Computed values

an extra P atom in amorphous Ta4N (relaxed from the largest voids, mean over sites) was studied in RPBE on r2SCAN geometries (remark: not checked against measurements; a learned potential made the glass), where its solution energy relative to bulk P equals -2.20 eV.

Within PBEsol on r2SCAN geometries, substitutional Sb on the Al site in Ni2Al3 intermetallic [P-3m1] (lowest-energy inequivalent site) (remark: not checked against measurements) is found to have a dissolution energy of Sb with elemental bulk Sb and Al as reference states of 0.72 eV.

Within r2SCAN, a Sb interstitial in WSi2 (tungsten silicide) [I4/mmm] (remark: not checked against measurements; may not be converged with the cell's size; it pushes an atom of Si off its site) is found to have a solution energy of Sb relative to bulk Sb of 9.02 eV.

Within r2SCAN, an Al atom inserted into amorphous W36Si14N50 (relaxed from the largest voids, site-averaged) (remark: not checked against measurements; a learned potential made the glass; the glass settled further at some sites; an estimate, as the glass settled further at some sites) is found to have a solution energy relative to bulk Al of -1.12 eV.

A N interstitial in NbAl3 intermetallic [I4/mmm] (most favorable position, N surrounded by 5 Al and 1 Nb atoms, with respect to N in gaseous N2) was studied in r2SCAN+rVV10 on rescaled r2SCAN geometries (remark: not checked against measurements), where its energy of solution ΔE_sol (ZPE not included) equals 0.58 eV and its zero-point-corrected dissolution energy (zero-point term from r²SCAN) equals 0.60 eV.

The V_Mo–C complex in Mo3Al intermetallic [Pm-3n] (relative to the vacancy-free host, C adjacent to 4 Mo and 2 Al, CH4 as C source and H2 as by-product, pure Mo as reservoir for the removed Mo) was studied in r2SCAN (remark: not checked against measurements), where its energy of solution ΔE_sol (ZPE not included) equals 5.52 eV and its heat of solution with zero-point correction equals 4.92 eV.

Substitutional Be on the Ni site in NiSi (nickel silicide) [Pnma] (rich limits from the elemental reference phases or the onset of spontaneous vacancy formation, neglecting secondary compound phases) was studied in r2SCAN (remark: not checked against measurements), where its solution energy of Be under Ni-rich conditions, relative to bulk Be equals 2.00 eV and its solution energy of Be under Si-rich conditions, relative to bulk Be equals 1.05 eV.

Within r2SCAN, a Zn interstitial in Ti2N (titanium nitride) [P42/mnm] (remark: not checked against measurements) is found to have a solution energy of Zn relative to bulk Zn of 3.98 eV.

Within r2SCAN, substitutional Ir on the Ti site in RuTi intermetallic [Pm-3m] (remark: not checked against measurements) is found to have a dissolution energy of Ir with elemental bulk Ir and Ti as reference states of 2.73 eV.

Within optB86b-vdW on r2SCAN geometries, a Sn interstitial in TiTaN2 (titanium tantalum nitride) [I41/amd] (ordered phase of the alloy) (remark: not checked against measurements; it pushes an atom of N off its site) is found to have a solution energy of Sn relative to bulk Sn of 12.94 eV.

Substitutional Zr on the Nb site in Nb2N (niobium nitride) [P-31m] (rich limits from the elemental reference phases or the onset of spontaneous vacancy formation, neglecting secondary compound phases) was studied in RPBE on r2SCAN geometries (remark: not checked against measurements), where its solution energy of Zr under Nb-rich conditions, relative to bulk Zr equals -0.51 eV and its solution energy of Zr under N-rich conditions, relative to bulk Zr equals -1.73 eV.

One NO molecule in organosilica glass (SiCOH) with equimolar CH3 and Si (model composition Si22C22O33H66) (lowest-energy interstitial site of one cell, centre 2.72 Å from the nearest pristine host atom, shortest contact with the host O···H 2.57 Å) was studied in r2SCAN+rVV10 (remark: not checked against measurements; the glass is a bond-switching model; the search can miss sites where the gas takes an electron or reacts), where its solution energy E_sol (gas-phase reference, negative = bound) equals -0.29 eV and its change in zero-point energy on dissolution equals 0.03 eV.

Within rev-vdW-DF2 on r2SCAN+rVV10 geometries, one H2 molecule in Hf2Si2O5N2 with an amorphous structure (lowest-energy interstitial site of one cell, centre 2.18 Å from the nearest pristine host atom, shortest contact with the host H···Hf 2.20 Å) (remark: not checked against measurements; a learned potential made the glass) is found to have a solution energy E_sol (gas-phase reference, negative = bound) of -0.02 eV.

an extra Au atom in hydrogenated amorphous silicon carbonitride (SiCN:H) with 39% H (charge -1, Fermi level at mid-gap, mean over cells' lowest sites) was studied in HSE06 on r2SCAN geometries (remark: not checked against measurements; the glass is a bond-switching model), where its E_sol (ref. free Au atom) equals -1.54 eV.

K on Ti's site in Ti [P63/mmc] was studied in PBEsol on r2SCAN geometries (remark: not checked against measurements), where its solution energy of K relative to bulk K equals 4.46 eV.

Substitutional Hf on the Al site in AuAl2 intermetallic [Fm-3m] (rich limits from the elemental reference phases or the onset of spontaneous vacancy formation, neglecting secondary compound phases) was studied in optB86b-vdW on r2SCAN geometries (remark: not checked against measurements), where its solution energy of Hf under Au-rich conditions, relative to bulk Hf equals 0.09 eV and its solution energy of Hf under Al-rich conditions, relative to bulk Hf equals 0.75 eV.

Substitutional Co on the Hf site in HfB2 (hafnium boride) [P6/mmm] (rich limits from the elemental reference phases or the onset of spontaneous vacancy formation, neglecting secondary compound phases) was studied in RPBE on r2SCAN geometries (remark: not checked against measurements; may not be converged with the cell's size), where its solution energy of Co under Hf-rich conditions, relative to bulk Co equals 4.24 eV and its solution energy of Co under B-rich conditions, relative to bulk Co equals 1.31 eV.

Within r2SCAN, an extra Sn atom in organosilicate glass (SiCOH) with one methyl group to each Si (charge +1, Fermi level at mid-gap, mean over cells' lowest sites) (remark: not checked against measurements; the glass is a bond-switching model) is found to have a solution energy relative to bulk Sn of 2.79 eV and an E_sol (ref. free Sn atom) of -0.34 eV.

Within optB86b-vdW on r2SCAN geometries, substitutional Mn on the Al site in RhAl intermetallic [Pm-3m] (remark: not checked against measurements) is found to have a dissolution energy of Mn with elemental bulk Mn and Al as reference states of 1.39 eV.

Within optB86b-vdW on r2SCAN geometries, a Ta interstitial in Pd2Si (palladium silicide) [P-62m] (remark: not checked against measurements) is found to have a solution energy of Ta relative to bulk Ta of 1.41 eV.

An Au interstitial in V2N (vanadium nitride) [P-31m] was studied in RPBE on r2SCAN geometries (remark: not checked against measurements), where its solution energy of Au relative to bulk Au equals 5.95 eV.

The V_Co–Cl complex in CoSi (cobalt silicide) [P213] (Cl with 5 Si and 2 Co neighbors, incl. vacancy formation, μ_Cl from HCl with H2 released, μ_Co from pure Co) was studied in r2SCAN (remark: not checked against measurements), where its energy of solution ΔE_sol (ZPE not included) equals 7.47 eV and its heat of solution with zero-point correction equals 7.47 eV.

Within RPBE on r2SCAN geometries, a Ti interstitial in Ta2AlC (tantalum aluminum carbide) [P63/mmc] (remark: not checked against measurements; a lower, disordered structure isn't counted; a lower resting form isn't counted; it pushes an atom of Al off its site) is found to have a solution energy of Ti relative to bulk Ti of 2.39 eV.

Within r2SCAN, an extra Ti atom in amorphous Si4O5N2 (charge +3, Fermi level at mid-gap, mean over cells' lowest sites) (remark: not checked against measurements; a learned potential made the glass) is found to have a solution energy relative to bulk Ti of 3.67 eV and an E_sol (ref. free Ti atom) of -0.98 eV.